First-principles data

r2SCAN+rVV10 predicts that In5 cluster adsorbed on monolayer MoSe₂ (most stable structure that is 3D or stands on the surface) (remark: the program warned about an electronic state) has a shortest In-In distance within the cluster of 2.85 Å, a shortest distance to a surface Se atom of 2.91 Å, a net Bader charge on the cluster of 0.67 e, a net Hirshfeld spin moment on the cluster of 0.6 μB and an adhesion energy against the free cluster frozen in this shape (positive if bound) of 1.86 eV. r2SCAN+rVV10 gives a 6-atom In cluster on bare β-Si₃N₄(0001) (energetically best arrangement flat on the substrate) (remark: the surface is metastable, as it has a lower form) a shortest In-In distance within the cluster of 2.87 Å, a shortest distance to a surface N atom of 2.21 Å, a net Bader charge on the cluster of 3.40 e, a net Hirshfeld spin moment on the cluster of 0.0 μB and an adhesion energy against the free cluster frozen in this shape (positive if bound) of 15.03 eV. r2SCAN+rVV10 gives a 5-atom In cluster on bare C54-TiSi₂(001) (energetically best arrangement flat on the substrate) (remark: the thin slab distorts; the surface is metastable, as it has a lower form) a shortest In-In distance within the cluster of 2.98 Å, a shortest distance to a surface Si atom of 2.66 Å, a net Bader charge on the cluster of 0.07 e, a net Hirshfeld spin moment on the cluster of 0.0 μB and an adhesion energy against the free cluster frozen in this shape (positive if bound) of 8.32 eV.